## HNMe2 adsorbed on bare RuAl(110), molecular adsorption, coverage 1.00 nm⁻²
rev-vdW-DF2 results
shortest N(adsorbate)-Ru(surface) bond length: 2.27 angstrom

## CH₃NC(CH₃)(O)NCH₃* on Ru(101̄5)
rev-vdW-DF2 results
shortest adsorbate-to-substrate N–Ru bond distance: 2.08 angstrom
shortest adsorbate-to-substrate O–Ru bond distance: 2.04 angstrom
longest intra-adsorbate C-N bond length: 1.52 angstrom
d(C–C) in the adsorbate: 1.54 angstrom
intra-adsorbate C–O bond length: 1.38 angstrom

## atomic N adsorbed on bare RuO2(110), coverage 0.85 per nm²
rev-vdW-DF2 results
remark: at best metastable, as a reacted form is lower in r2SCAN+rVV10
shortest N(adsorbate)-Ru(surface) bond length: 1.62 angstrom